Within PBE, Bi2O4RbTl (C2) is found to have an avg. NN distance at the Tl site (6 neighbors) of 3.055 Å.
AuCl4Tl (C2/m) was studied in PBE+D3(BJ), where its avg. NN distance at the Tl site (6 neighbors) equals 2.658 Å.